Calculated properties

monoclinic O6 Sn1 Ti2 (space group C2/m, no. 12) by r2SCAN -> D$_{calc}$ 4.99 g/cm³, energy above the lowest-energy combination of other phases 77 meV/atom, E$_{coh}$ 6.06 eV/atom
monoclinic B4 Mn4 Y1 (space group P2/c, no. 13) by r2SCAN -> D$_{calc}$ 5.90 g/cm³, energy above the lowest-energy combination of other phases 78 meV/atom, E$_{coh}$ 5.02 eV/atom, DOS(E$_{F}$) 0.33 per eV per atom